First-principles data

| formula | space group | case | method | remark | result | experiment |
|---|---|---|---|---|---|---|
| ClErO<sub>4</sub>Sb<sub>2</sub> | P4/mmm, tetragonal | - | r2SCAN+SOC | doubtful | hole eff. mass (directional harmonic avg.) 6.193 m₀ | - |
| ClGaS | Amm2, orthorhombic | (001) plane strained biaxially by -0.75% | rev-vdW-DF2 | - | hole eff. mass (directional harmonic avg.) 1.586 m₀; ΔE vs. the undeformed cell 0.955 meV per atom; average in-plane normal stress (+ tensile, − compressive) -0.553 GPa | - |
| BaF<sub>6</sub>Te | C2/m, monoclinic | - | DFT-PBEsol | doubtful | hole eff. mass (directional harmonic avg.) 0.938 m₀ | - |
| KLiNb2S6 | R3 | +1% biaxial strain in the (10-10) plane | DFT-PBEsol | - | hole eff. mass (directional harmonic avg.) 0.657 m₀; ΔE vs. the undeformed cell 0.644 meV per atom; average in-plane normal stress (+ tensile, − compressive) 0.493 GPa | - |
| WTe2 | P-6m2 | -1.5% biaxial strain in the (0001) plane, other dimensions held | DFT (r2SCAN) | - | hole eff. mass (directional harmonic avg.) 0.624 m₀ | - |
| C<sub>18</sub>H<sub>10</sub>S<sub>4</sub> | P-1, triclinic | - | SCC-DFTB+LJ (tight binding) | doubtful | hole eff. mass (directional harmonic avg.) 2.481 m₀ | - |
| B<sub>3</sub>N<sub>4</sub>Sb | Cm, monoclinic | - | hybrid DFT (HSE06) | doubtful | hole eff. mass (directional harmonic avg.) 0.801 m₀ | - |
| LuMg<sub>2</sub>O<sub>6</sub>Sb | R3, rhombohedral | lattice parameters set to Mg<sub>2</sub>ScSbO<sub>6</sub> values | DFT (r2SCAN) | - | hole eff. mass (directional harmonic avg.) 3.058 m₀; arithmetic mean of the Voigt and Reuss shear moduli 94.27 GPa; Hill-averaged Young's modulus 242.6 GPa; C<sub>11</sub> 325.3 GPa; C<sub>12</sub> 150.2 GPa | - |
| H<sub>6</sub>RhY | R-3m, rhombohedral | - | DFT-PBEsol | - | hole eff. mass (directional harmonic avg.) 0.223 m₀; arithmetic mean of the Voigt and Reuss shear moduli 50.94 GPa; Hill-averaged Young's modulus 127.1 GPa; C<sub>11</sub> 172.7 GPa; C<sub>12</sub> 47.00 GPa | - |
| Ca<sub>2</sub>HgO<sub>3</sub> | P-3m1, trigonal | - | DFT (LDA) | doubtful | hole eff. mass (directional harmonic avg.) 0.759 m₀ | - |
| As<sub>4</sub>Sn<sub>3</sub> | P-43m, cubic | - | WC | - | hole eff. mass (directional harmonic avg.) 0.375 m₀ | - |
| KAgO2 | C2/m | - | vdW-DF2 | doubtful | hole eff. mass (directional harmonic avg.) 2.022 m₀ | - |
| LaLuV2O8 | I-4m2 | -2.4% biaxial strain in the (100) plane, other dimensions held | DFT-PBEsol | doubtful | hole eff. mass (directional harmonic avg.) 1.441 m₀ | - |
| As<sub>2</sub>BaLi<sub>4</sub> | R-3m, rhombohedral | - | DFT (r2SCAN) | - | hole eff. mass (directional harmonic avg.) 0.435 m₀ | - |
| BiISr<sub>2</sub> | R-3m, rhombohedral | - | rev-vdW-DF2 | - | hole eff. mass (directional harmonic avg.) 0.358 m₀; arithmetic mean of the Voigt and Reuss shear moduli 13.49 GPa; Hill-averaged Young's modulus 33.70 GPa; C<sub>11</sub> 44.10 GPa; C<sub>12</sub> 14.17 GPa | - |
| MgSc<sub>2</sub>Se<sub>2</sub>Te<sub>2</sub> | C2, monoclinic | - | DFT-PBEsol | doubtful | hole eff. mass (directional harmonic avg.) 1.821 m₀ | - |
| C7H10O5 | P21 | at 1.5 GPa | rVV10 | doubtful | hole eff. mass (directional harmonic avg.) 6.641 m₀ | - |
| AlGeO<sub>6</sub>Ta | P4<sub>2</sub>nm, tetragonal | - | DFT-PBEsol | - | hole eff. mass (directional harmonic avg.) 1.620 m₀ | - |
| C4H5BrAtN3 | P-1 | - | optB86b-vdW | doubtful | hole eff. mass (directional harmonic avg.) 4.775 m₀ | - |
| ordered Sc<sub>0.6</sub>Ga<sub>0.4</sub>N | I-4m2, tetragonal | -3.6% equibiaxial strain in (001), other strain components zero | DFT-PBEsol | - | hole eff. mass (directional harmonic avg.) 0.948 m₀; ΔE vs. the undeformed cell 39.72 meV per atom; average in-plane normal stress (+ tensile, − compressive) -14.34 GPa | - |
| As<sub>3</sub>B<sub>4</sub>GaPSb | P1, triclinic | (100) plane strained biaxially by -2% | DFT-PBEsol | - | hole eff. mass (directional harmonic avg.) 0.244 m₀; ΔE vs. the undeformed cell 11.18 meV per atom; average in-plane normal stress (+ tensile, − compressive) -5.886 GPa | - |
| C7H7ClO4 | P-1 | at 1 GPa | r2SCAN+D3(BJ) | doubtful: two programs disagree under rVV10 | hole eff. mass (directional harmonic avg.) 3.866 m₀ | - |
| O<sub>2</sub>Ti | I4<sub>1</sub>/a, tetragonal | lattice parameters set to NbO<sub>2</sub> values | optPBE-vdW | - | hole eff. mass (directional harmonic avg.) 2.118 m₀ | unstrained O2Ti (anatase, I41/amd): hole mass 0.8 m_e |
| CaHMgP | R-3m, rhombohedral | (0001) plane strained biaxially by -1% | HLE17 | - | hole eff. mass (directional harmonic avg.) 0.552 m₀ | - |
| Fr3Rb2AgSbP | R3m | on the lattice of Fr3K2AgSbP | DFT (r2SCAN) | - | hole eff. mass (directional harmonic avg.) 1.021 m₀ | - |
| Ga<sub>7</sub>InSSe<sub>7</sub> | P3m1, trigonal | +3% equibiaxial strain in (0001), other strain components zero | r2SCAN+D3(BJ) | - | hole eff. mass (directional harmonic avg.) 0.307 m₀; ΔE vs. the undeformed cell 15.93 meV per atom; average in-plane normal stress (+ tensile, − compressive) 3.340 GPa | - |
| PbBi2Ta2O9 | I4/mmm | - | DFT-PBEsol | - | hole eff. mass (directional harmonic avg.) 0.838 m₀; median optical transition energy 5.874 eV | - |
| Ag<sub>2</sub>SSe<sub>3</sub>SiZn | Cm, monoclinic | - | hybrid DFT (HSE06) | doubtful | hole eff. mass (directional harmonic avg.) 0.728 m₀ | - |
| C<sub>2</sub>H<sub>4</sub>N<sub>2</sub>Te<sub>2</sub> | P2<sub>1</sub>/c, monoclinic | - | HSE06+D3 | doubtful | hole eff. mass (directional harmonic avg.) 1.055 m₀ | - |
| ordered Si<sub>0.5</sub>Ge<sub>0.375</sub>Sn<sub>0.125</sub> | Pmm2, orthorhombic | - | DFT-PBEsol | - | hole eff. mass (directional harmonic avg.) 0.132 m₀ | - |
| delafossite CuO<sub>2</sub>Sc | R-3m, rhombohedral | +4.5% equibiaxial strain in (11-20), other strain components zero | TASK | doubtful | hole eff. mass (directional harmonic avg.) 1.244 m₀ | - |
| In3Ga4P6As | Cm | -2.25% biaxial strain in the (100) plane, other dimensions held | DFT-PBEsol | - | hole eff. mass (directional harmonic avg.) 0.180 m₀; ΔE vs. the undeformed cell 13.75 meV per atom; average in-plane normal stress (+ tensile, − compressive) -4.423 GPa | - |